Calculated properties

* CaCoGa4 in P21/m, Ni substituting for Co, 1 in 4: DFT-HSE06 substitution energy -1.2 eV
* ordered Sn0.5Ge0.5 in #115, manganese at the tin position (site 1 of 2), sublattice concentration 1/16: LAK (remark: doubtful: it includes the strain energy of another functional's geometry) substitution energy 0.9 eV
* β-InSe, cadmium at the indium position, sublattice concentration 1/16: r2SCAN+D3(BJ) (remark: doubtful) substitution energy 0.9 eV
* Pt12WMg3 in #123, tin at the magnesium position (site 1 of 2), sublattice concentration 1/6: PET-MAD-S 1.6 (machine-learned potential) substitution energy 0.8 eV
* PtK3H5 in #127, lithium at the platinum position, sublattice concentration 1/4: DFT-PBEsol substitution energy 3.3 eV
* PdTe4 in Pmna, Se substituting for Te (4-fold site), 1 in 32: HSE06+D3(BJ) (remark: doubtful: it includes the strain energy of another functional's geometry) substitution energy 0.2 eV
* Zn5MgS4Se2 in #8, gallium at the zinc position (site 4 of 5), sublattice concentration 1/10: DFT-HSE06 (remark: doubtful: it includes the strain energy of another functional's geometry) substitution energy 1.9 eV
* Cu10Sn3 in P63/m, As substituting for Sn, 1 in 6: PET-MAD-S 1.6 (machine-learned potential) substitution energy 0.4 eV